the gas-phase dissociative electron attachment e⁻ + GeMe2(iPr) → GeMe2 + iPr⁻ by PBE0-D3(BJ)//ωB97X-D3(BJ) (remark: not checked against measurements; a structure keeps a stray imaginary mode) => reaction threshold energy from thermochemistry at 0 K 2.18 eV
gas-phase dissociative electron attachment e⁻ + TiH(NHMe)3 → Ti(NHMe)3 + H⁻ by ωB97M-V//ωB97X-D3(BJ) (remark: not checked against measurements) => reaction threshold energy from thermochemistry at 0 K 1.91 eV
gas-phase dissociative electron attachment e⁻ + HfCp(OMe)3 → HfCp(OMe)2 + OCH3⁻ by B2GP-PLYP-D3(BJ)//ωB97X-D3(BJ) (remark: not checked against measurements) => reaction threshold energy from thermochemistry at 0 K 3.44 eV
electron-induced heterolytic cleavage GeCl(OH) → Ge(OH)⁺ + Cl⁻ in the gas phase by ωB97M-V//ωB97X-D3(BJ) (remark: not checked against measurements) => reaction threshold energy from thermochemistry at 0 K 7.49 eV
gas-phase dissociative electron attachment e⁻ + Hf(MeCp)(NMe2)2 → Hf(MeCp)(NMe2)⁻ + NMe2 by PBE0-D3(BJ)//ωB97X-D3(BJ) (remark: not checked against measurements) => reaction threshold energy from thermochemistry at 0 K 3.57 eV
gas-phase electron-impact dissociative ionization ReH + e⁻ → H⁺ + Re + 2e⁻ by ωB97M-V//ωB97X-D3(BJ) (remark: not checked against measurements) => reaction threshold energy from thermochemistry at 0 K 15.55 eV
gas-phase dissociative ionization e⁻ + HfEtCl → HfEt⁺ (rearranged) + Cl + 2 e⁻ by PBE0-D3(BJ)//ωB97X-D3(BJ) (remark: not checked against measurements; the spin-orbit correction may lower a closed shell slightly too much) => reaction threshold energy from thermochemistry at 0 K 11.39 eV
the gas-phase dissociative ionization e⁻ + GeH3Br → GeH3 + Br⁺ + 2 e⁻ by B2GP-PLYP-D3(BJ)//ωB97X-D3(BJ) (remark: not checked against measurements) => reaction threshold energy from thermochemistry at 0 K 15.17 eV